Crystal; Space group; Theory; Remark; Formation energy from the elements [eV atom⁻¹]
trigonal Zr3CN2; P-3m1, trigonal; DFT (PBEsol); -; -1.65
monoclinic HfZrAs2P2; Pm, monoclinic; DFT (PBEsol); doubtful: it includes the strain energy of another functional's geometry; -0.95
hexagonal Ga2NP; P-6m2, hexagonal; MACE-MPA-0 (machine-learned potential); doubtful: it includes the strain energy of another functional's geometry; 0.28
monoclinic NaTlSb2S4; C2/m, monoclinic; PET-OMAD-S (machine-learned potential); -; -0.51